First-principles data

We ran HSE06+D3(BJ) on Nb3 Se2 [I4/mmm, No. 139] and found that its electronic DOS in a window of about ±0.2 eV centered on the Fermi energy is 0.326 states/eV per atom. When the (10-10) facet of Ni1 P2 W1 [P63/mmc, No. 194] (t_film = 11.5 Å) is calculated with r2SCAN+rVV10, the electronic DOS in a window of about ±0.2 eV centered on the Fermi energy is 0.412 states/eV per atom. When the (110) surface of NbMnCoGa [F-43m] (4.2 Å film) is calculated with DFT-r2SCAN, the electronic DOS in a window of about ±0.2 eV centered on the Fermi energy is 0.577 states/eV per atom, the spin polarisation in the vicinity of the Fermi level is 12.30 % and the largest atomic spin magnetic moment is 3.334 μ_B. We ran DFT-HSE06 on Ti5 Zr1 [P-62m, No. 189] and found that its electronic DOS in a window of about ±0.2 eV centered on the Fermi energy is 0.566 states/eV per atom.